intermetallic Ba₄Sr₈Mg₃In (space group I4mm) / hybrid DFT (HSE06) (remark: doubtful: it includes the strain energy of another functional's geometry) / E_form -0.1 eV/atom
intermetallic MgZrPdZn (space group F-43m) / PET-OMat-S (machine-learned potential) / E_form -0.5 eV/atom
Mg2Au3Bi (space group P4/mmm) / SevenNet-0 (machine-learned potential) / E_form -0.4 eV/atom
intermetallic Mg₂Au₃Ag₂Hg₂ (space group Cm) / DFT (r2SCAN) / E_form -0.2 eV/atom
ZrGe3O8 (space group P2) / SevenNet-l3i5 (machine-learned potential) / E_form -2.0 eV/atom
cesium copper antimonide (Cs₅CuSb₂) (space group R-3m) / MACE-MPA-0+D3(BJ) (machine-learned potential) / E_form -0.3 eV/atom
Sc₃Se₂Te₂ (space group C2/m) / r2SCAN+rVV10 / E_form -1.7 eV/atom
Y3Ge4 (space group Cmcm) / DFT (LDA) (remark: doubtful: it includes the strain energy of another functional's geometry) / E_form -0.9 eV/atom
intermetallic LaYRuPd (space group F-43m) / DFT (r2SCAN) / E_form -0.5 eV/atom
potassium rubidium tin oxide (KRbSn₂O₃) (space group R-3m) / DFT-PBEsol / E_form -1.5 eV/atom
SrCa5O6 (space group C2/m) / SCAN (remark: doubtful: it includes the strain energy of another functional's geometry) / E_form -3.2 eV/atom
calcium tantalum niobium oxide (CaTa₂NbO₈) (space group Cm) / DFT-PBEsol / E_form -2.8 eV/atom
gold rhodium oxide (AuRhO₂) (space group P6₃/mmc) / hybrid DFT (HSE06) (remark: doubtful: two programs disagree under PBEsol) / E_form -0.6 eV/atom
B₂CCo₂Tm (space group I4/mmm) / DFT-PBEsol / E_form -0.4 eV/atom
Bi₂NiO₁₂Sr₂Te₂ (space group R-3) / hybrid DFT (HSE06) / E_form -1.6 eV/atom
intermetallic Y₃Au₅ (space group P-62m) / DFT (LDA) (remark: doubtful: it includes the strain energy of another functional's geometry) / E_form -0.9 eV/atom
titanium copper hydride (Ti₂CuH₂) (space group I4/mmm) / DFT-PBEsol / E_form -0.4 eV/atom
copper indium gallium telluride (Cu₂In₃GaTe₈) (space group F222) / DFT-PBEsol / E_form -0.2 eV/atom
intermetallic Mg₄PdPtCu₆ (space group R-3m) / DFT-PBEsol / E_form -0.3 eV/atom
stannite Cu2HgSnSe4 (space group I-42m) / MACE-MPA-0 (machine-learned potential) / E_form -0.3 eV/atom
intermetallic BaMg₅Ga₂ (space group Immm) / mBEEF (remark: doubtful: it includes the strain energy of another functional's geometry) / E_form -0.2 eV/atom
Ga6Te5Se (space group Cm), sheet, 1 layer / r2SCAN+D4 / E_form -0.4 eV/atom
ZnIn2Se4 (space group P-42m) / PET-OMat-S (machine-learned potential) / E_form -0.6 eV/atom
intermetallic SrCa₂Zn₂Ga₇ (space group R-3m) / DFT-PBEsol / E_form -0.4 eV/atom
intermetallic TaNb₂Ru₅ (space group Pbam) / r2SCAN+SOC (remark: doubtful: it includes the strain energy of another functional's geometry) / E_form -0.3 eV/atom
CdCu₂GeSe₂Te₂ (space group Fmm2) / rSCAN (remark: doubtful: it includes the strain energy of another functional's geometry) / E_form -0.3 eV/atom
intermetallic LaPd₄Al₂ (space group I4/mmm) / DFT-PBEsol / E_form -0.8 eV/atom
CHf₂N₄ (space group P-3m1) / WC (remark: doubtful: it includes the strain energy of another functional's geometry) / E_form -1.2 eV/atom
W4O6I5Br3 (space group P1) / DFT (LDA) (remark: doubtful: it includes the strain energy of another functional's geometry) / E_form -1.6 eV/atom
Cu₄GeHf₃Si (space group P-6) / r2SCAN-L / E_form -0.4 eV/atom
Bi₂SSc₆Se₁₁ (space group Pm) / PET-OMat-S (machine-learned potential) / E_form -1.3 eV/atom
ordered BaSe₁.₅S₀.₅ (space group P1) / WC (remark: doubtful: it includes the strain energy of another functional's geometry) / E_form -1.4 eV/atom